Computed values

Calculations on Zn3S2Te (space group Imm2) with PET-OMAD-S (machine-learned potential) (remark: without LO-TO splitting) yield a highest-frequency Γ mode without LO–TO splitting of 317 cm-1.
Calculations on SnCuZr2 (space group P4/mmm) with SevenNet-l3i5 (machine-learned potential) (remark: without LO-TO splitting) yield a highest-frequency Γ mode without LO–TO splitting of 197 cm-1.
With G0W0+BSE, we obtain for NaAlGeO4 (space group I-4) (on the lattice of NaGaGeO4) an E_b (lowest direct exciton) of 1.301 eV, an excitation energy of the lowest-lying bright excitonic state of 6.864 eV and a refractive index n at 589 nm with electron-hole interaction of 1.577.
Calculations on Li2MgZn (space group Fm-3m) with DFT-r2SCAN yield a ΔE_f of -0.08 eV per atom.
With DFT-PBEsol, we obtain for Ba4H4At3I (space group I4mm) (remark: without LO-TO splitting) a highest-frequency Γ mode without LO–TO splitting of 813 cm-1.
Measurements on unstrained SiC (4H, P63mc) find a band gap of 3.1 eV (298 K). With DFT-HSE06, we obtain for 4H-SiC (space group P63mc) (-1.2% biaxial strain in the (0001) plane) a computed E_g of 3.14 eV.
With DFT-HSE06, we obtain for Ni2ZrAs2 (space group P-3m1) a computed E_g of 0.00 eV.
With DFT-HSE06, we obtain for Mo2Nb3TiC3 (space group P3m1) an electronic density of states near the Fermi level (within about 0.2 eV) of 0.407 states/eV per atom.
Calculations on AuK4I2Cl (space group P2/m) with DFT-PBEsol yield a ΔE_f of -1.30 eV per atom.
Calculations on CuInSiS4 (space group I-4) with DFT-r2SCAN yield a softest optical mode frequency at q = 0 (negative if unstable) of 84.51 cm-1, an ε_∞ (isotropic average) of 6.219 and a polarization-averaged long-wavelength refractive index of 2.494.
With DFT-HSE06, we obtain for AgZn2InO4 (space group I-42m) (-3% uniaxial strain along [110], other dimensions held) a computed E_g of 1.19 eV.
With DFT-PBEsol, we obtain for AlGaSb2 (space group P3m1) (under uniaxial strain of +1% in the [0001] direction) an E_strain of 0.773 meV per atom and a uniaxial stress (tension positive) of 1.019 GPa.